{"formula": "Pt3NiSi4", "sg": "P21/m", "case": "+3.6% shear strain between [100] and [010]", "xc": "GGA-PBEsol", "density of states within about 0.4 eV of the Fermi level [states/eV per atom]": 0.265, "energy relative to the unstrained cell [meV/atom]": 4.393, "shear stress [GPa]": 2.787}
{"formula": "Li2Fe3TeO8", "sg": "P63mc", "case": "at 1.5 GPa", "xc": "GGA-PBEsol", "density of states within about 0.4 eV of the Fermi level [states/eV per atom]": 0.575, "spin polarisation near the Fermi level [%]": -29.58, "largest spin moment on one atom [μB]": 3.450}